Crystal	Symmetry	System	Method	Result	expt.
In2AsS	P4/mmm	(110) surface	r2SCAN meta-GGA	surface energy 0.35 J/m²	-
cubic CrSi	P2$_1$3, cubic	-	r2SCAN meta-GGA	formation energy -0.17 eV per atom	formation enthalpy -12.7 kcal/mol (298 K)
Ca7Mg24AlO32	Fmmm	-	r2SCAN0	formation energy -2.91 eV per atom	-
hexagonal RbScBr$_3$	P6$_3$/mmc, hexagonal	-	r2SCAN+rVV10	density 3.98 g/cm³; energy above competing phases 9 meV/atom; cohesive energy 3.78 eV/atom; states at Fermi level 0.13 per eV per atom	-
Sc3Zr2N4	R-3m	neutral N vacancy, N-rich	r2SCAN meta-GGA	formation energy 3.99 eV	-
hexagonal BaIn$_2$P$_2$	P6$_3$/mmc, hexagonal	-	HSE06 hybrid DFT	theoretical least direct gap 0.71 eV; theoretical band gap with spin-orbit coupling 0.71 eV	-
chalcopyrite CdSnAs$_2$	-	(110) face	the study of adsorption in HSE06 (starting from r2SCAN+rVV10's structures)	adsorption energy of O by HSE06 1.41 eV; adsorption energy of S by HSE06 0.19 eV; adsorption energy of O less that of S by HSE06 1.22 eV	-
orthorhombic Si$_2$ON$_2$	Cmc2$_1$, orthorhombic	-	QSGW with the vertex	band gap by QSGW with the vertex 8.16 eV; least direct gap by QSGW with the vertex 8.16 eV	-